Calculations on Si2GeN4 (P21/m) with GGA-PBEsol (remark: doubtful) yield an E_f of -0.9 eV atom⁻¹.
Calculations on cubic cesium lead trichloride with GGA-PBEsol yield an E_f of -1.6 eV atom⁻¹.
Calculations on RuCuBaAs2 (#119) with r2SCAN+rVV10 (remark: doubtful: it includes the strain energy of another functional's geometry) yield an E_f of -0.6 eV atom⁻¹.
Calculations on MoTi5N6 (#12) with BLYP (remark: doubtful: it includes the strain energy of another functional's geometry) yield an E_f of -1.6 eV atom⁻¹.
With r²SCAN, we obtain for Ba2Sr2Hf3ZrO12 (P-1) an E_f of -3.7 eV atom⁻¹.
Calculations on PtLiNaH4 (#119) with r²SCAN yield an E_f of -0.4 eV atom⁻¹.
With MACE-MPA-0 (machine-learned potential), we obtain for TaHf7C5 (#8) an E_f of -0.8 eV atom⁻¹.
Calculations on Pt3PdGeSi3 (#6) with RPBE (remark: doubtful: it includes the strain energy of another functional's geometry) yield an E_f of -0.5 eV atom⁻¹.